DFT results

crystal, space group, case, theory, remark, valence band maximum below the vacuum level [eV]
divanadium pentoxide (V2O5), "Fdd2, orthorhombic", "(110) surface, top layer O, then O and V, from the bulk band edges", HSE06, -, 9.74
BaNbO3(10-11), "P63/mmc, hexagonal", "top layer BaO3, then BaO, from the bulk band edges", HSE06, -, 2.87
Cu2ZnSiTeSe3(11-1), "Cm, monoclinic", "top layer a half-occupied layer of Zn, then Se, from the bulk band edges", HSE06, -, 5.51
lanthanum ferroborate (LaFe3(BO3)4), "R32, rhombohedral", "(10-11) surface, top layer O, then O and Fe, from the bulk band edges", r²SCAN+U, -, 7.27
yttrium chromate(V) (YCrO4), "I41/a, tetragonal", "(001) surface, top layer 2 O, then YCr, from the bulk band edges", r²SCAN+U, -, 6.00
β-Ca2SiO4, P21/c, "(10-1) surface, ending in 2 O over O, from the bulk band edges", r2SCAN, -, 6.15
SbO(SO4), "P-1, triclinic", "(001) surface, top layer a half-occupied layer of Sb, then O, from the bulk band edges", r2SCAN, -, 6.86
Ba2CaIn2P4(001), "C2/m, monoclinic", "top layer Ba, then P, from the bulk band edges", r²SCAN+rVV10, "The ionisation energy lies outside the usual range, so it may be wrong", 1.73
cristobalite-like boron orthophosphate(112), -, "top layer a half-occupied layer of O, then 2 O and BP, from the bulk band edges", r2SCAN, -, 10.52
potassium aurate(III) (KAuO2), "Pmmm, orthorhombic", "(011) surface, top layer O, then KAu, from the bulk band edges", HSE06, -, 6.03
alpha-NaFeO2-type SrHfN2, R-3m, "(10-11) surface, ending in half a plane of Sr over N, from the bulk band edges", r2SCAN, "The ionisation energy lies outside the usual range, so it may be wrong", 1.76
CaZrGeO5(100), "P-1, triclinic", "top layer Ca, then O, from the bulk band edges", HSE06, -, 5.43